DFT results

amorphous InGaZnO4 (cooled at 270 K/ps), O atom (neighbours Ga at 1.78 Å (which has 3 O), Ga at 1.90 Å (4 O), In at 2.26 Å (5 O); 2.83 Å from the defect) at an O vacancy (charge +2; the missing O was bonded to 1 In, 1 Ga and 2 Zn; nearest metals In at 2.2 Å, Ga at 2.4 Å, Zn at 2.4 Å, Zn at 2.5 Å and In at 3.6 Å); HSE06 on r²SCAN geometries (remark: such values missed their lab check; a learned potential made the glass); ¹⁷O quadrupolar coupling constant C_Q 6.88 MHz; η_Q 0.65